Within r²SCAN, PbPdCa in No. 189 is found to have an electron-phonon interaction constant λ_el-ph of 0.47, a percentage of the electron-phonon coupling constant λ from the three lowest branches of 30 %, a T_c of 0.46 K, an anisotropic superconducting transition temperature of 0.54 K, a T_c^McMillan of 0.56 K and an Allen–Dynes T_c of 0.57 K. Within r²SCAN, TaSrSbO₆ in No. 163 is found to have an E_above_hull of 54 meV per atom, an atomisation energy per atom of 5.89 eV/atom, a ρ_calc of 6.18 g/cm³ and a SOC-corrected formation energy of -2.629 eV/atom.